DFT results

crystal, space group, system, method, remark, formation energy [eV per atom]
Sn3S2Se4, C2/m, -, DFT-LDA, doubtful: it includes the strain energy of another functional's geometry, -0.39
TiZnGa, P63/mmc, -, PET-MAD-S 1.6 (machine-learned potential), -, -0.38
sodium lithium lead sulfide NaLiPb2S3, Cm, -, r2SCAN meta-GGA, -, -0.96
zirconium niobium sulfide Zr3NbS8, R-3m, "freestanding sheet, 1 layer thick", rev-vdW-DF2, -, -1.49
BaAu2SiSe4, I222, -, PET-OMAD-S (machine-learned potential), -, -0.71
In2Ga2Te3S3, Cm, -, r2SCAN+D3(BJ), -, -0.55
intermetallic CaPd6In6, Immm, -, HSE06 hybrid DFT, -, -0.69
Rb3BAs2, C2/c, -, r2SCAN+D4+SOC, doubtful: it includes the strain energy of another functional's geometry, -0.48